First-principles data

SiO2 [C2221], -3% biaxial strain in the (100) plane by Vashishta (force field) → energy relative to the unstrained cell 5.991 meV/atom, mean in-plane stress, positive in tension -2.329 GPa
trigonal LuYO3 [P3m1], (0001) in-plane biaxial strain of -1.5% by HSE06@PBE → theoretical band gap 5.88 eV